Simulation summary

Q: What does r2SCAN meta-GGA give for CGe<sub>4</sub>Sn [No. 8]?
A: The DOS within ~0.4 eV of E<sub>F</sub> is 0.104 states/eV per atom.

Q: What does DFT (PBEsol) give for a Ni<sub>2</sub>PtRu(100) slab [No. 119] (5.4 Å film)?
A: The calculated energy band gap is 0.00 eV.

Task: estimate the r2SCAN meta-GGA result for a Ba<sub>3</sub>N<sub>2</sub>OZn(110) slab [No. 123] (5.7 Å film).
Answer: calculated energy band gap 0.93 eV

Task: estimate the optB88-vdW result for a NbPdSi(010) slab [No. 62] (5.6 Å film).
Answer: DOS within ~0.2 eV of E<sub>F</sub> 0.796 states/eV per atom